First-principles data

When Pb6SeTe5 (P-3m1) (+2% uniaxial strain along [11-20]) is calculated with LAK, the harmonic average of the effective mass of holes over crystal directions is 0.136 m0.

We ran DFT-PBE on ordered Hf0.4Zr0.6O2 (I4/mmm, #139) (-1.5% biaxial strain in the (001) plane) and found that its harmonic average of the effective mass of holes over crystal directions is 0.743 m0, its total energy per atom referenced to zero strain is 9.995 meV/atom and its average in-plane stress (tensile positive) is -9.471 GPa.

We ran DFT-PBEsol on TiCO4 (P63mc) (remark: doubtful) and found that its harmonic average of the effective mass of holes over crystal directions is 1.681 m0.

When ordered W0.75Mo0.25O3 (Pmm2, #25) (-4.5% biaxial strain in the (001) plane, other dimensions held) is calculated with DFT-PBEsol (remark: doubtful: the gap is so narrow that the bands may be inverted), the harmonic average of the effective mass of holes over crystal directions is 1.496 m0.